| formula | system | functional | remark | log10 of the upper-bound rate coefficient in s⁻¹ (300 °C, 100 Pa N2 buffer gas) |
|---|---|---|---|---|
| gas-phase reaction BH2OC(CH3)(CHC(CH3)(O)) → BHOC(CH3)(CHC(CH3)(O)) + H | - | a collision-limit estimate on PBE0-D3(BJ) with Lindemann falloff | not checked against measurements | -4.6 |
| the gas-phase reaction MoO2Cl2 → MoO2Cl + Cl | - | a collision-limit estimate on ωB97M(2)//PBE0-D3(BJ) with Lindemann falloff | not checked against measurements | -21.4 |
| gas-phase reaction NiCp2 → NiCp + Cp | - | a collision-limit estimate on r²SCAN-D4//PBE0-D3(BJ) with Lindemann falloff | not checked against measurements | -13.5 |
| gas-phase reaction MoO2Br2 → MoO2Br + Br | - | a collision-limit estimate on ωB97M-V//PBE0-D3(BJ) with Lindemann falloff | not checked against measurements | -14.4 |
| the gas-phase reaction cyclo[C(CH2CH3)CH2CH2CH2CH2CH] → cyclo[C(CH2CH3)CH2CH2CH2CHCH] + H | - | a collision-limit estimate on ωB97M(2)//PBE0-D3(BJ) with Lindemann falloff | not checked against measurements | -15.0 |
| the gas-phase reaction Al(CH3CH(CH3)O)(N(CH3)2)2 → Al(N(CH3)2)2(CH3CHO) + CH3 | - | a collision-limit estimate on PBE0-D3(BJ) with Lindemann falloff | not checked against measurements | -11.7 |
| gas-phase reaction MoCl5 → MoCl4 + Cl | - | a collision-limit estimate on PBE0-D3(BJ) with Lindemann falloff | not checked against measurements | -0.8 |
| gas-phase reaction WF6 → WF5 + F | - | a collision-limit estimate on ωB97M-V//PBE0-D3(BJ) with Lindemann falloff | not checked against measurements | -24.4 |
| gas-phase reaction CH3C(O)CHO → OCHCO + CH3 | - | a collision-limit estimate on CCSD(T)//PBE0-D3(BJ) with Lindemann falloff | not checked against measurements | -13.3 |
| gas-phase reaction cyclo[CH2CH2CH2CH2CH2CH2CH2CH2] → cyclo[CH2CH2CH2CH2CH2CH2CH2CH] + H | - | a collision-limit estimate on PBE0-D3(BJ) with Lindemann falloff | not checked against measurements | -16.6 |
| gas-phase reaction cyclo[C(CH(CH3)2)CH2CH2C(CH3)CHCH] → cyclo[C(CH(CH3)2)CHCH2C(CH3)CHCH] + H | - | a collision-limit estimate on ωB97M(2)//PBE0-D3(BJ) with Lindemann falloff | not checked against measurements | -12.3 |
| gas-phase reaction CF2CCHCCF → CFCCHCCF + F | - | a collision-limit estimate on CCSD(T)//PBE0-D3(BJ) with Lindemann falloff | not checked against measurements | -23.9 |
| gas-phase reaction CH3CH(CH3)NCCHNC(CH3)CH3 → CH3C(CH3)NCHCN + CH3CHCH3 | - | a collision-limit estimate on ωB97M(2)//PBE0-D3(BJ) with Lindemann falloff | not checked against measurements | 3.2 |
| gas-phase reaction CH3NCO → CH3N + CO | - | a collision-limit estimate on PBE0-D3(BJ) with Lindemann falloff | not checked against measurements; the products need a change of spin | -14.3 |
| gas-phase reaction MoOCl4 → MoOCl3 + Cl | - | a collision-limit estimate on r²SCAN-D4//PBE0-D3(BJ) with Lindemann falloff | not checked against measurements | -4.3 |
| the gas-phase reaction Al(C2H5)2F → Al(C2H5)F + C2H5 | - | a collision-limit estimate on PBE0-D3(BJ) with Lindemann falloff | not checked against measurements | -8.0 |
| the gas-phase reaction Ni(Me-amd)2 → Ni(CH3NC(CH3)NCH2) + HMe-amd | HMe-amd: N,N'-dimethylacetamidine, Me-amd: N,N'-dimethylacetamidinate | transition-state theory on ωB97M-V//PBE0-D3(BJ) with Lindemann falloff | this method missed its lab check on main-group rates; the saddle lies below the separated products; unsure, as CCSD(T) disagrees; spin-contaminated; a ground state's spin is unsure; a bond opens before this saddle, over an unknown barrier | -7.4 |
| gas-phase reaction CH3CCH → CH2CCH + H | - | a collision-limit estimate on CCSD(T)//PBE0-D3(BJ) with Lindemann falloff | not checked against measurements | -18.3 |
| gas-phase reaction TaCl5 → TaCl4 + Cl | - | a collision-limit estimate on CCSD(T)//PBE0-D3(BJ) with Lindemann falloff | not checked against measurements | -14.1 |
| gas-phase reaction CH3C(CH2)NH2 → CH2C(CH2)NH2 + H | - | a collision-limit estimate on r²SCAN-D4//PBE0-D3(BJ) with Lindemann falloff | not checked against measurements | -15.6 |
| gas-phase reaction Ta((CH3)3CN)(N(CH3)2)3 → Ta((CH3)3CN)(CH3NCH2)(N(CH3)2) + HN(CH3)2 | - | transition-state theory on ωB97M-V//PBE0-D3(BJ) with Lindemann falloff | this method missed its lab check on main-group rates; the saddle lies below the separated products | -4.6 |
| gas-phase reaction AlH2(iPr-amd) → AlH2(CH3) + CH3CH(CH3)NCNCH(CH3)CH3 | iPr-amd: N,N'-diisopropylacetamidinate | transition-state theory on PBE0-D3(BJ) with Lindemann falloff | the same calculation in ωB97M-V missed its lab check on main-group rates; the saddle lies below the separated products; a bond opens before this saddle, over an unknown barrier | -9.0 |
| gas-phase reaction ZrBr3 → ZrBr2 + Br | - | a collision-limit estimate on CCSD(T)//PBE0-D3(BJ) with Lindemann falloff | not checked against measurements; a ground state's spin is unsure | -26.4 |
| gas-phase reaction Mo((CH3)3CN)2(N(CH3)2)2 → Mo(CH3C(CH3)N)((CH3)3CN)(N(CH3)2)2 + CH3 | - | a collision-limit estimate on PBE0-D3(BJ) with Lindemann falloff | not checked against measurements | -3.1 |
| gas-phase reaction Si(CH3)3(OC(CH3)(CHC(CH3)(O))) → Si(CH3)3(OC(CH3)(CHCO)) + CH3 | - | a collision-limit estimate on ωB97M-V//PBE0-D3(BJ) with Lindemann falloff | not checked against measurements | -13.2 |
| the gas-phase reaction NbF3 → NbF2 + F | - | a collision-limit estimate on PBE0-D3(BJ) with Lindemann falloff | not checked against measurements; a ground state's spin is unsure | -35.1 |
| gas-phase reaction Al(EtCp)Cl2 → AlCl2 + EtCp | - | a collision-limit estimate on CCSD(T)//PBE0-D3(BJ) with Lindemann falloff | not checked against measurements | -10.5 |
| gas-phase reaction NiF2 → NiF + F | - | a collision-limit estimate on ωB97M-V//PBE0-D3(BJ) with Lindemann falloff | not checked against measurements; the program warned about an electronic state | -32.6 |
| gas-phase reaction Zr(CH3O)(MeCp)2(CH3) → Zr(CH3O)(MeCp)(CH3) + MeCp | - | a collision-limit estimate on ωB97M(2)//PBE0-D3(BJ) with Lindemann falloff | not checked against measurements | -14.3 |
| gas-phase reaction Sc(N(CH3)2)3 → ScH(N(CH3)2)2 + CH3NCH2 | - | transition-state theory on ωB97M(2)//PBE0-D3(BJ) with Lindemann falloff | the same calculation in ωB97M-V missed its lab check on main-group rates; the saddle lies below the separated products | 1.5 |
| gas-phase reaction Mo(PhMe)2 → Mo(PhMe) + PhMe | - | a collision-limit estimate on r²SCAN-D4//PBE0-D3(BJ) with Lindemann falloff | not checked against measurements | -11.5 |
| gas-phase reaction CpH → Cp + H | - | a collision-limit estimate on r²SCAN-D4//PBE0-D3(BJ) with Lindemann falloff | not checked against measurements | -12.4 |